Simulation summary

r²SCAN gives tetragonal BaHfN2 (P4/nmm, #129) a formation energy from the elements of -1.65 eV atom⁻¹.
vdW-DF-cx gives rhombohedral Cu4In2Sn (R-3m, #166) (on the lattice of Au4In2Sn) (remark: doubtful) an average DOS within approximately ±0.2 eV of the Fermi level of 0.373 states/eV per atom.
r²SCAN gives In2Al2NAs3 (Amm2) (+2.25% shear strain between [100] and [001]) a strain energy of 1.423 meV/atom and a shear stress σs of 0.944 GPa.
PBEsol predicts that TaW2N3 (R32) has a C33 of 779.1 GPa, a C44 of 163.8 GPa, a VRH Poisson's ratio of 0.277, a polycrystalline longitudinal sound velocity of 6.446 km/s, a transverse elastic wave velocity in the polycrystal of 3.581 km/s and an elastic-constant Debye temperature TD of 546.9 K.
GFN1-xTB (tight binding) gives monoclinic Al5P3As2 (C2, #5) an elastic-constant Debye temperature TD of 411.6 K.
HSE03 predicts that cubic Pb3WO6 (Fm-3m, #225) has a calculated lowest direct bandgap of 1.096 eV.
PBEsol predicts that TaIrCo4 (F-43m) (-1.5% biaxial strain in the (001) plane) has an average DOS within approximately ±0.2 eV of the Fermi level of 1.676 states/eV per atom, a spin polarisation of the electronic states near the Fermi level of -53.83 %, a max. atomic spin moment ms of 1.163 Bohr magnetons, a magnetocrystalline anisotropy K per atom (K > 0 for an easy axis) of -0.056 meV/atom, a magnetocrystalline anisotropy energy density (positive for an easy axis) of -0.775 MJ/m³ and an orbital moment m_orb of the most strongly magnetic element of 0.049 Bohr magnetons.
PET-OMat-S (machine-learned potential) gives rhombohedral Y3Mn3Zn2N2 (R-3m, #166) a formation energy from the elements of -0.38 eV atom⁻¹.
HSE06 gives Hg3Zn2S5 (I-4m2) (-0.5% uniaxial strain along [001]) an avg. transverse strain εT of 0.214 %.
MS0 predicts that tetragonal Zn2SiSe4 (I-42d, #122) has a calculated band gap Eg of 1.88 eV.
HSE06 gives monoclinic Sn2SiSe3S (Cm, #8) (Cm order with 56% unlike pairs) a V/N of 31.1 Å³ per atom.
PBEsol gives tetragonal KLuTe4 (P4/nbm, #125) a bulk modulus B of 31 GPa.
PBEsol predicts that rhombohedral Sn3Cd4S3Se4 (R3m, #160) has a V/N of 22.9 Å³ per atom.
HSE12s predicts that orthorhombic KAg2AsO4 (I222, #23) has a calculated band gap Eg of 1.91 eV.
PBEsol+D3(BJ) gives CaAu4Bi4 (I4/m) (remark: doubtful: it includes the strain energy of another functional's geometry) a formation energy from the elements of -0.23 eV atom⁻¹.
PET-OMAD-S (machine-learned potential) predicts that orthorhombic SrCaMg2Zn2Ge4 (C222, #21) has a V/N of 20.7 Å³ per atom.